{"compound": "YLu3Ag2O4", "space_group": "Amm2", "method": "DFT-PBEsol", "longitudinal speed of sound in a polycrystal [km/s]": 4.007, "transverse speed of sound in a polycrystal [km/s]": 2.100, "elastic Debye temperature [K]": 272.9}
{"compound": "Mn4Zn3GaSi4", "space_group": "Amm2, #38", "method": "DFT-PBEsol", "longitudinal speed of sound in a polycrystal [km/s]": 6.054, "transverse speed of sound in a polycrystal [km/s]": 3.257, "elastic Debye temperature [K]": 455.5}
{"compound": "Cu4AlGaS6", "space_group": "Cm, #8", "method": "DFT-PBEsol", "longitudinal speed of sound in a polycrystal [km/s]": 5.558, "transverse speed of sound in a polycrystal [km/s]": 2.667, "elastic Debye temperature [K]": 342.1}
{"compound": "Ti4IrPt3Ge4", "space_group": "P-43m", "method": "DFT-PBEsol", "longitudinal speed of sound in a polycrystal [km/s]": 4.840, "transverse speed of sound in a polycrystal [km/s]": 2.226, "elastic Debye temperature [K]": 289.2}
{"compound": "Sr3Ca3Pt3AgAu2", "space_group": "C2, #5", "method": "DFT-PBEsol", "longitudinal speed of sound in a polycrystal [km/s]": 3.232, "transverse speed of sound in a polycrystal [km/s]": 1.704, "elastic Debye temperature [K]": 193.4}
{"compound": "Ti2NbZn", "space_group": "Fm-3m, #225", "method": "PET-OMat-S (machine-learned potential)", "longitudinal speed of sound in a polycrystal [km/s]": 5.107, "transverse speed of sound in a polycrystal [km/s]": 2.315, "elastic Debye temperature [K]": 305.1}
{"compound": "Ba3In2As2P2", "space_group": "C2, #5", "method": "DFT-PBEsol", "longitudinal speed of sound in a polycrystal [km/s]": 3.653, "transverse speed of sound in a polycrystal [km/s]": 1.997, "elastic Debye temperature [K]": 212.6}
{"compound": "Ta2FeCoPd4", "space_group": "Cmmm, #65", "method": "DFT-PBEsol", "longitudinal speed of sound in a polycrystal [km/s]": 5.271, "transverse speed of sound in a polycrystal [km/s]": 2.787, "elastic Debye temperature [K]": 383.9}
{"compound": "Hf2Nb3Mo", "space_group": "Cmmm", "method": "DFT-PBEsol", "longitudinal speed of sound in a polycrystal [km/s]": 4.474, "transverse speed of sound in a polycrystal [km/s]": 2.109, "elastic Debye temperature [K]": 267.9}
{"compound": "AgCuGa2SeSTe2", "space_group": "P1, #1", "method": "HISS", "longitudinal speed of sound in a polycrystal [km/s]": 3.989, "transverse speed of sound in a polycrystal [km/s]": 2.102, "elastic Debye temperature [K]": 239.0}
{"compound": "Y2Ni2Si", "space_group": "Immm", "method": "DFT-PBEsol", "longitudinal speed of sound in a polycrystal [km/s]": 5.198, "transverse speed of sound in a polycrystal [km/s]": 2.642, "elastic Debye temperature [K]": 340.7}
{"compound": "LiNbRhTl", "space_group": "F-43m, #216", "method": "PET-MAD-S 1.6+D3(BJ) (machine-learned potential)", "longitudinal speed of sound in a polycrystal [km/s]": 4.257, "transverse speed of sound in a polycrystal [km/s]": 1.886, "elastic Debye temperature [K]": 252.1}
{"compound": "LaPdZn2Si", "space_group": "Imm2, #44", "method": "DFT-PBEsol", "longitudinal speed of sound in a polycrystal [km/s]": 4.550, "transverse speed of sound in a polycrystal [km/s]": 2.233, "elastic Debye temperature [K]": 283.3}
{"compound": "Ba2Ga2Al2Se5S3", "space_group": "P1", "method": "DFT-PBEsol", "longitudinal speed of sound in a polycrystal [km/s]": 3.591, "transverse speed of sound in a polycrystal [km/s]": 2.018, "elastic Debye temperature [K]": 223.2}
{"compound": "Co2AlSi3", "space_group": "Pn-3m, #224", "method": "DFT-r2SCAN", "longitudinal speed of sound in a polycrystal [km/s]": 7.505, "transverse speed of sound in a polycrystal [km/s]": 3.867, "elastic Debye temperature [K]": 548.4}
{"compound": "VAg3Au", "space_group": "Cmcm, #63", "method": "DFT-PBEsol", "remark": "not the ground state; doubtful", "longitudinal speed of sound in a polycrystal [km/s]": 4.109, "transverse speed of sound in a polycrystal [km/s]": 1.831, "elastic Debye temperature [K]": 244.2}